Simulation summary

AuNi3 in I4/mmm, tetragonal / GGA-PBEsol / computed E_g 0.00 eV